1. O5SiW [I4/m, #87]: r2SCAN+rVV10 formation energy -2.55 eV per atom
2. Bi2S3 [R-3m]: HSE06+D3 formation energy -0.39 eV per atom; vs experimental value: Bi2S3 (orthorhombic, Pnma): formation enthalpy -143.1 kJ/mol (298 K)